First-principles data

GGA-PBE predicts that a RuNiSi2(110) slab in P4/mmm (t_film = 8.2 Å) has a density of electronic states g(E) within roughly 0.2 eV on either side of the Fermi level of 0.553 states/eV per atom.

GGA-PBE predicts that GaAl5 in C2/m has a density of electronic states g(E) within roughly 0.2 eV on either side of the Fermi level of 0.405 states/eV per atom.

GGA-PBEsol predicts that a RhCuAl2(110) slab in P4/mmm (t_film = 8.4 Å) has a density of electronic states g(E) within roughly 0.2 eV on either side of the Fermi level of 0.429 states/eV per atom.

PBE+D3(BJ) gives 3R-Ta2CS2 in R-3m a density of electronic states g(E) within roughly 0.2 eV on either side of the Fermi level of 0.264 states/eV per atom.